Simulation summary

According to r²SCAN with semicore states, an In atom (bonded to 4 O at 2.01 to 2.17 Å) in amorphous In-Ga-Zn oxide (In:Ga:Zn = 1:1:4) (defect-free, quenched sample 6) (remark: such values missed their lab check, which had only other elements; a learned potential made the glass) has a quadrupole coupling C_Q of ¹¹⁵In of 317 MHz.
At the r2SCAN level, an In atom (bonded to 6 O; 2.81 Å from the defect) at interstitial H (charge +1; as a hydroxyl; nearest metals In at 2.6 Å, In at 2.7 Å, In at 2.7 Å, In at 2.8 Å and In at 2.8 Å) in amorphous In-Zn oxide (In:Zn = 5:1) (remark: such values missed their lab check, which had only other elements; a learned potential made the glass) shows a quadrupole coupling C_Q of ¹¹⁵In of -139 MHz and a field-gradient asymmetry η of 0.57.
At the r2SCAN level, an In atom (bonded to 5 O; 3.23 Å from the defect) at an O vacancy with one H 2.9 Å away (charge -1; as H on metal; the missing O was bonded to 3 In and 1 Zn; the metals nearest to the vacant site are In at 1.9 Å, In at 2.1 Å, Zn at 2.2 Å, In at 2.2 Å and In at 3.6 Å) in In-Ga-Zn oxide (amorphous, 4:1:1 metal atomic ratio) (remark: such values missed their lab check, which had only other elements; a learned potential made the glass; it may ionize in a larger cell; metals trap two of the electrons, and in HSE06 such forms are almost never as stable as charge +1; the sign means little, as η is near 1) shows a quadrupole coupling C_Q of ¹¹⁵In of 273 MHz and a field-gradient asymmetry η of 0.93.
According to r²SCAN with semicore states, an In atom (bonded to 5 O at 2.03 to 2.35 Å) (the lower in coupling of 2 such) in In-Ga-Zn oxide (amorphous, 3:1:1 metal atomic ratio) (quenched, defect-free, sample ID 7) (remark: such values missed their lab check, which had only other elements; a learned potential made the glass) has a quadrupole coupling C_Q of ¹¹⁵In of -262 MHz.
According to HSE06 on r²SCAN geometries, an In atom (bonded to 6 O; 3.21 Å from the defect) at an O vacancy holding one H (charge -1; as H on metal; the missing O was bonded to 1 In and 2 Ga; nearest metals Ga at 1.7 Å, Ga at 1.9 Å, In at 1.9 Å, In at 3.2 Å and In at 3.3 Å) in amorphous indium gallium oxide with an atomic In:Ga ratio of 2:1 (remark: such values missed their lab check, which had only other elements; a learned potential made the glass; it may ionize in a larger cell; metals trap two of the electrons, and in HSE06 such forms are almost never as stable as charge +1) has a quadrupole coupling C_Q of ¹¹⁵In of -205 MHz.
At the HSE06 on r²SCAN geometries level, an In atom (bonded to 5 O; 2.83 Å from the defect) at interstitial H (charge -1; as H on metal; nearest metals Zn at 1.6 Å, In at 1.9 Å, In at 2.8 Å, Ga at 3.1 Å and In at 3.4 Å) in amorphous In-Ga-Zn oxide (In:Ga:Zn = 3:2:1) (remark: such values missed their lab check, which had only other elements; a learned potential made the glass; usually not the lowest form at this charge; includes a lasting rearrangement of the glass) shows a quadrupole coupling C_Q of ¹¹⁵In of 265 MHz.
According to LAK on r²SCAN geometries, an In atom (bonded to 5 O; 3.57 Å from the defect) at two interstitial H from a split H2 (charge 0; as one H on metal and a hydroxyl; the metals nearest to either H are In at 1.7 Å, In at 2.7 Å, In at 2.8 Å, In at 2.9 Å and In at 3.2 Å) in amorphous In2O3 (remark: such values missed their lab check, which had only other elements; a learned potential made the glass; includes a lasting rearrangement of the glass) has a quadrupole coupling C_Q of ¹¹⁵In of 196 MHz.
According to HSE06 on r²SCAN geometries, an In atom (bonded to 5 O; 2.52 Å from the defect) at interstitial H (charge +1; as a hydroxyl; nearest metals In at 2.5 Å, In at 2.6 Å, In at 2.8 Å, In at 2.9 Å and Ga at 3.1 Å) in amorphous In-Ga-Zn oxide (In:Ga:Zn = 2:3:1) (remark: such values missed their lab check, which had only other elements; a learned potential made the glass) has a quadrupole coupling C_Q of ¹¹⁵In of 263 MHz.
At the r²SCAN with semicore states level, an In atom (bonded to 6 O at 2.13 to 2.49 Å) in amorphous indium gallium oxide with an atomic In:Ga ratio of 3:1 (quenched, defect-free, sample ID 6) (remark: such values missed their lab check, which had only other elements; a learned potential made the glass) shows a quadrupole coupling C_Q of ¹¹⁵In of 272 MHz.
According to r2SCAN, an In atom (bonded to 5 O; 3.21 Å from the defect) at an O vacancy holding two H (charge +2; as one H on metal and a hydroxyl; the missing O was bonded to 3 In and 1 Zn; nearest metals In at 2.1 Å, In at 2.1 Å, In at 2.6 Å, Zn at 2.9 Å and In at 3.2 Å) in amorphous indium zinc oxide with an atomic In:Zn ratio of 2:1 (remark: such values missed their lab check, which had only other elements; a learned potential made the glass) has a quadrupole coupling C_Q of ¹¹⁵In of 224 MHz and a field-gradient asymmetry η of 0.59.
According to LAK on r²SCAN geometries, an In atom (bonded to 5 O and 1 H; to 6 O without the defect; 2.05 Å from the defect) at an O vacancy holding one H (charge +1; as H on metal; the missing O was bonded to 2 In and 2 Ga; nearest metals Ga at 1.6 Å, In at 2.2 Å, In at 2.3 Å, Ga at 2.6 Å and Ga at 3.6 Å) in amorphous indium gallium oxide with an atomic In:Ga ratio of 1:1 (remark: such values missed their lab check, which had only other elements; a learned potential made the glass) has a quadrupole coupling C_Q of ¹¹⁵In of -242 MHz.
According to LAK on r²SCAN geometries, an In atom (bonded to 5 O; 3.82 Å from the defect) at an O vacancy with one H 2.5 Å away (charge -1; as H on metal; the missing O was bonded to 2 In and 2 Zn; the metals nearest to the vacant site are In at 1.6 Å, In at 1.9 Å, In at 2.5 Å, Zn at 2.5 Å and Zn at 2.8 Å) in In-Ga-Zn oxide (amorphous, 5:1:6 metal atomic ratio) (remark: such values missed their lab check, which had only other elements; a learned potential made the glass; it may ionize in a larger cell; metals trap two of the electrons, and in HSE06 such forms are almost never as stable as charge +1; includes a lasting rearrangement of the glass) has a quadrupole coupling C_Q of ¹¹⁵In of 230 MHz.